DFT results

[PBEsol on HSE06 geometries] rocksalt MgO, pair made of a substitutional Na impurity at the Mg site and a substitutional Li impurity at the Mg site (Na_Mg–Li_Mg), charge 0, spin 1, about C2v symmetry, nucleus: Na with 6 O at 2.20 to 2.27 Å, part of the defect, 2.27 Å from the atom with the most spin (remark: HSE06, which gave the structure, may spread the hole too far; the isotropic part lacks core polarization): isotropic part of the sodium-23 hyperfine tensor = -4.20 MHz, ²³Na axial hyperfine parameter b (with A∥ = a + 2b) = -0.44 MHz